Computed values

At the HSE06 level, FeV<sub>3</sub>Ti<sub>2</sub> (space group R-3m, rhombohedral) shows a density of states within about 0.4 eV of the Fermi level of 0.566 states/eV per atom.
According to r²SCAN, Zn<sub>2</sub>HgMg<sub>2</sub>Se<sub>5</sub> (space group R3m, rhombohedral) (remark: without LO-TO splitting) has a top optical phonon of 325 cm⁻¹.
At the PBEsol level, Bi<sub>2</sub>Mg<sub>2</sub>Sr (space group I4/mmm, tetragonal) (-2% biaxial strain in the (001) plane) shows a lowest optical phonon at the zone centre (negative if imaginary) of 63.01 cm⁻¹.
At the PBEsol level, Hf2ZrIr6Pt3 (space group C2/m) (+0.75% biaxial strain in the (001) plane) shows a lowest optical phonon at the zone centre (negative if imaginary) of 89.87 cm⁻¹.